Simulation summary

With DFT-HSE06, we obtain for Al on a lattice site (Al_C) in cubic C (#227) (charge 0, spin 1/2, about C3v symmetry, nucleus: C with 3 C at 1.50 to 1.52 Å and 1 Al at 1.77 Å, 2.92 Å from the atom with the most spin, mean of 3 alike) a principal ¹³C hyperfine value (smallest in size) of -1.22 MHz, a principal ¹³C hyperfine value (middle in size) of -1.23 MHz, a principal ¹³C hyperfine value (largest in size) of 12.7 MHz and a core-polarization part of the isotropic ¹³C hyperfine coupling of -4.84 MHz. With DFT-HSE06, we obtain for a C monovacancy (V_C) in 4H-SiC (4H polytype, charge +1, spin 1/2, on the quasi-cubic site of C, about Cs symmetry, nucleus: C with 4 Si at 1.86 to 1.89 Å, 3.74 Å from the atom with the most spin, mean of 2 alike) a principal ¹³C hyperfine value (smallest in size) of 11.0 MHz, a principal ¹³C hyperfine value (middle in size) of 11.0 MHz, a principal ¹³C hyperfine value (largest in size) of 18.4 MHz and a core-polarization part of the isotropic ¹³C hyperfine coupling of -2.05 MHz.